Calculated properties

## kesterite-type CZTSe, Mo replacing Cu (site 1 of 2), sublattice concentration 1/8
PET-OMat-S (machine-learned potential) results
substitution energy: 2.17 eV

## tetragonal Ti$_5$Rh$_4$Pd (No. 123), Sc replacing Ti (site 1 of 3), sublattice concentration 1/20
r2SCAN results
lattice constant a: 2.951 Å
lattice constant c: 17.23 Å
mean distance from the doped site to its 12 nearest neighbours: 2.843 Å
change in volume per atom: 0.706 %

## monoclinic Lu$_2$GeSiO$_7$ (No. 8), neutral O vacancy (site 2 of 5), calculated in a cell of 33 atoms
DD-RSH-CAM results
calculated widest gap near the Fermi level: 5.416 eV
calculated gap between filled and empty levels: 5.416 eV

## monoclinic BeCdZn$_2$S$_4$ (No. 8), neutral Be vacancy (site 2 of 2), 32-atom simulation cell, with respect to the elemental phases
r2SCAN results
formation energy: 4.22 eV

## tetragonal CaCoMnGe$_2$ (No. 119)
PBEsol results
transverse speed of sound in a polycrystal: 3.017 km/s
elastic Debye temperature: 394.9 K

## hexagonal Hf$_2$Co$_3$Ge(10$\bar{1}$0) slab (No. 194), 4.3 Å slab
HSE06 results
work function: 3.98 eV

## trigonal TaWSSe$_3$ (No. 156), Sc replacing W (next to 6 Se), sublattice concentration 1/6
MS-B86bl results
density of states within about 0.4 eV of the Fermi level: 0.461 states/eV per atom

## anti-rutile dititanium nitride
optB88-vdW results
density of states within about 0.4 eV of the Fermi level: 0.535 states/eV per atom